[PET-OMAD-S (machine-learned potential)] Cd2Zn2SSe3 [Amm2, orthorhombic], Al_Cd, site fraction 1/8: substitution energy E_sub = -0.33 eV
[PET-OMAD-S (machine-learned potential)] TiMo3 [Cmmm, orthorhombic]: formation energy per atom = -0.06 eV per atom
[DFT-r2SCAN] CaFeGe2O6 [C2/c], (001) surface, 7.8 Å film: magnetic moment per atom = 0.40 μ_B/atom
[PET-MAD-S 1.6 (machine-learned potential)] Pd2Pt6Si [Immm]: bulk modulus = 212 GPa